SiHBr$_{3}$* → SiBr$_{3}$* + H* on the Si-terminated (10$\bar{1}$1) surface of hexagonal MoSi$_{2}$ by harmonic transition-state theory on r2SCAN+rVV10//rev-vdW-DF2 (remark: the same calculation in rev-vdW-DF2 missed its lab check on barriers; DFT didn't follow the whole path) -> log10 of the forward rate constant in s⁻¹ (200 °C) 10.0, log10 of the forward rate constant in s⁻¹ (300 °C) 10.4, log10 of the forward rate constant in s⁻¹ (400 °C) 10.8, log10 of the reaction probability per collision from the gas (300 °C) -2.2
GeAsSe (space group Pnna, orthorhombic), fluorine interstitial (F$_{\mathrm{i}}$), growth conditions chosen to minimise the dopant's formation energy, F chemical potential -3.22 eV referenced to the element by r2SCAN+rVV10 with HSE06 band edges (remark: a lower state may be missing; not checked against measurements) -> formation energy with Fermi level at valence band top (charge +1) 0.36 eV, formation energy with Fermi level at valence band top (charge 0) 2.20 eV, formation energy with Fermi level at valence band top (charge -1) 2.48 eV, formation energy with Fermi level in mid gap 1.35 eV
CH$_{3}$-terminated amorphous SiO$_{2}$ (4.1 Si-CH$_{3}$ nm⁻²), O atom (in O2; bonded to O, and to Si of the surface) of reacted O3 (split into CH3O (with CH3 from the slab, with no bond to the surface) and O2 (on C and Si)), adsorption density 0.69 nm⁻² by PBEsol ΔSCF on r2SCAN+rVV10 geometries (remark: its lab check passed, but had no case like this; one small patch, and a learned potential made the glass; other products may be lower) -> core-level O 1s binding energy (from the vacuum level of the adsorbate-free surface, calibrated to one measured line) 538.09 eV, core-level O 1s binding-energy shift (relative to the substrate's own line) 0.79 eV
Ti in hcp Ru at the symmetric tilt grain boundary with boundary plane (11$\bar{2}$4) and rotation axis [1$\bar{1}$00], 1 solute atom per 0.65 nm² by PBEsol (remark: the same calculation in r2SCAN missed its lab check) -> segregation energy from a substitutional site in bulk Ru (negative if bound) (most stable site) -0.42 eV
the reaction Rh(C2H5)(PF3)2* + H* → Rh(PF3)2* + C2H6* on Rh(111) by rev-vdW-DF2 (remark: this method missed its lab check) -> activation barrier from the separately adsorbed reactants 0.71 eV
NH3 adsorbed on Mo(321) precovered with 7.2 F per nm², 1.11 nm² cell by rev-vdW-DF2 -> shortest bond from adsorbate N to surface Mo 2.32 Å, N-H bond length within the adsorbate 1.03 Å
chlorinated monoclinic HfO2(-111), with 2.3 terminal Cl and 6.9 bridging Cl per nm², etch step *HfCl3 + HF(g) → *HfCl3-F + H (on 1 O) (HF splitting its H-F bond), 1.31 nm² cell by RPBE//r2SCAN+rVV10 (remark: not checked against measurements; includes the strain of a crowded layer) -> adsorption energy before reaction (negative if bound) -0.05 eV, reaction energy (from the separated reactants to the product) 0.97 eV, energy of the same dissociation (from the separated reactants to its lowest product found, which may be bonded otherwise than in the equation) 0.43 eV
a-GaZnO (Ga:Zn = 1:1), O atom (bonded to 2 Ga and 1 Zn; to 1 Ga and 2 Zn without the defect; 1.95 Å from the defect) at an O vacancy holding two H (charge +2; as one H on metal and a hydroxyl; the missing O was bonded to 2 Ga and 1 Zn; nearest metals Ga at 1.7 Å, Ga at 2.1 Å, Zn at 2.2 Å, Zn at 3.3 Å and Zn at 3.5 Å) by HSE06 on r2SCAN geometries (remark: such values missed their lab check; a learned potential made the glass) -> quadrupole coupling C_Q of ¹⁷O 4.52 MHz
loss of one H atom from adsorbed CH$_{2}$CHCHCHO to the Ir(211) surface, leaving CH$_{2}$CHCHCO* and H* by r2SCAN+rVV10//rev-vdW-DF2 (remark: the same calculation in rev-vdW-DF2 missed its lab check) -> activation barrier from the adsorbed reactant 0.87 eV
gas-phase dissociative electron attachment e⁻ + GaMe2(NHtBu) → GaMe2⁻ + NHtBu by B2GP-PLYP-D3(BJ)//ωB97X-D3(BJ) (remark: not checked against measurements) -> thermochemical threshold energy at 0 K 2.82 eV
polar o-phase Hf$_{0.5}$Zr$_{0.5}$O$_{2}$ (Pca2_1) doped with Ca on 3.12% of cation sites, with 1.56% of the O sites vacant for charge compensation and a further 3.12% vacant uncompensated, σ = 0, single SQS configuration, Zr$_{16}$Hf$_{15}$CaO$_{61}$ by r2SCAN+rVV10 (remark: not checked against measurements) -> mean static permittivity (at fixed strain) 23.8, mean optical permittivity 5.30, static permittivity along the long axis a (at fixed strain) 20.4, static permittivity along b (at fixed strain) 25.1, static permittivity along the polar axis c (at fixed strain) 25.7
the reaction CH2NH2* → CH2NH* + H* on Al-terminated γ-TiAl(110) by harmonic transition-state theory on rev-vdW-DF2 (remark: this method missed its lab check on barriers) -> log10 of the forward rate constant in s⁻¹ (200 °C) 4.1, log10 of the forward rate constant in s⁻¹ (300 °C) 5.7, log10 of the forward rate constant in s⁻¹ (400 °C) 6.8, log10 of the backward rate constant in s⁻¹ (300 °C, per site at unit coverages) 1.2
decomposition of surface-bound SiI$_{3}$OH to surface-bound SiI$_{3}$ and OH on silicon-terminated tetragonal WSi$_{2}$(112) by RPBE//rev-vdW-DF2 (remark: a lower path, on which other bonds change too, may exist; only an estimate, as no saddle converged; further bonds break past the saddle; the reactant is unbound in this method, so this means little) -> activation barrier from the adsorbed reactant 0.47 eV
gas-phase reaction InMe3 → InMe2 + Me by a collision-limit estimate on PBE0-D3(BJ) (remark: not checked against measurements) -> log10 of an upper bound on the high-pressure rate constant in s⁻¹ (200 °C) -10.1, log10 of an upper bound on the high-pressure rate constant in s⁻¹ (300 °C) -5.1, log10 of an upper bound on the high-pressure rate constant in s⁻¹ (400 °C) -1.6
a shorted capacitor of tetragonal (P4mm) BaTiO3 (001) between SrO-ended SrRuO3(001) electrodes, 25 cation planes thick, ending in TiO2, cubic perovskite SrRuO3 strained to fit the film, abrupt single-domain model, planes counted from the interface that the polarization points away from by r2SCAN+rVV10 (remark: not checked against measurements) -> mean cation Bader charge in cation plane 19 2.30 e, mean cation Bader charge in cation plane 20 1.56 e, mean cation Bader charge in cation plane 21 2.30 e, mean cation Bader charge in cation plane 22 1.56 e, mean cation Bader charge in cation plane 23 2.30 e, mean cation Bader charge in cation plane 24 1.56 e
gas-phase reaction Al(C2H5)Cl2 → Al(CH2)Cl2 + CH3 by a collision-limit estimate on PBE0-D3(BJ) with Lindemann falloff (remark: not checked against measurements) -> log10 of an upper bound on the rate constant in s⁻¹ (300 °C, in 100 Pa of N2) -12.7
a-InGaO (In:Ga = 1:5), O atom (neighbours Ga at 1.83 Å (which has 3 O), Ga at 1.84 Å (4 O), In at 2.16 Å (5 O); 3.55 Å from the defect) at an O vacancy holding one H (charge 0; as H on metal; the missing O was bonded to 3 Ga; nearest metals Ga at 1.8 Å, Ga at 2.0 Å, Ga at 2.7 Å, Ga at 3.1 Å and Ga at 3.4 Å) by LAK on r2SCAN geometries (remark: a learned potential made the glass; this form is never the stable one in HSE06) -> net s spin on the atom (in its PAW sphere) 0.009 electrons, net p spin on the atom (in its PAW sphere) 0.064 electrons
InGaZnO$_{4}$ (IGZO) (space group P2/m, monoclinic), substitutional tungsten impurity at the gallium site (WGa), Ga and Zn ordered in rows, charge +3, atom: Zn with 4 O at 1.91 to 2.10 Å, 3.4 Å from the defect by r2SCAN ΔSCF (remark: such values missed their lab check, which had only other elements) -> core-level Zn 2p binding-energy shift (relative to the perfect crystal) 1.28 eV, initial-state part of the Zn 2p shift (relative to the perfect crystal) 1.36 eV, final-state (screening) part of the Zn 2p shift (relative to the perfect crystal) -0.08 eV
the gas-phase dissociative ionization e⁻ + SnCl3(O2CH) → SnCl2(O2CH)⁺ + Cl + 2 e⁻ by r2SCAN-D4//ωB97X-D3(BJ) (remark: not checked against measurements) -> thermochemical threshold energy at 0 K 11.47 eV
vacuum-separated ZrO$_{2}$ (111) slab containing 5 cation planes and constructed from the cubic structure (space group Fm-3m), 2 H$_{2}$O(ads) per side per cell, cell area 45 Å² by r2SCAN+rVV10 (remark: not checked against measurements; the film left that phase as it relaxed, and what it became depends on the search; sensitive to the arrangement of H) -> mean bond length of OH bound to 3 cations (at the face with the lower vacuum level) 2.41 Å, mean Bader charge of OH bound to 3 cations (at the face with the lower vacuum level) -0.72 e, mean bond length of H2O bound to 1 cation (at the face with the lower vacuum level) 2.33 Å, mean Bader charge of H2O bound to 1 cation (at the face with the lower vacuum level) 0.02 e
bare W(110), reaction MoOCl4 → MoOCl3* + Cl* at a full inhibitor layer of trimethoxy(propyl)silane (bound by Si(nPr)(OMe)3 → SiC5H13O2* + CH2O* + ½ H2; 2.0 per nm²), less one molecule per cell,, 1.48 nm² cell, gas at 10 Pa by transition-state theory on r2SCAN+rVV10 (remark: not checked against measurements; an unconfirmed saddle; other bonds change too; the product can fall back, so it assumes a further step that takes 1 s; the reference layer relaxed to a lower form; with estimated vibrations) -> log10 of the net rate per site in s⁻¹, ignoring competing reactions (250 °C) 4.1, log10 of the net rate per site in s⁻¹, ignoring competing reactions (400 °C) 3.6, log10 of the net rate per site in s⁻¹, ignoring competing reactions (550 °C) 3.0
H2S adsorbed on bare bixbyite Y2O3(111), coverage 0.52 per nm², intact by r2SCAN+rVV10 (remark: not checked against measurements; at best metastable, as a reacted form is lower in r2SCAN+rVV10) -> adsorption energy (negative if bound) -0.42 eV
amorphous phase of In-Ga-Zn-O with 2:2:1 cation stoichiometry, O atom (bonded to 3 In and 1 Ga; 3.96 Å from the defect) at interstitial H (charge +1; as a hydroxyl; nearest metals In at 2.6 Å, In at 2.8 Å, In at 2.9 Å, In at 3.0 Å and Ga at 3.1 Å) by r2SCAN (remark: not checked against measurements; a learned potential made the glass; without the cell's charged background, about 0.2 eV higher per unit of positive charge; with the core hole its sign may differ) -> initial-state O 1s binding-energy shift (relative to its element's mean in the defect-free film) 0.66 eV, initial-state O 1s binding-energy shift (relative to the same atom without the defect) 0.21 eV
SiC (silicon carbide) (space group P6$_{3}$mc, hexagonal), sulfur occupying the silicon site at a fault with the (4,1) stacking sequence on the (0001) plane, 4H, Zhdanov sequence towards the Si face, q = 0 by r2SCAN (VASP) (remark: not checked against measurements; a lower structure may be missing) -> segregation energy (on the site nearest the fault plane, negative if bound, from the bulk's cubic site) -0.130 eV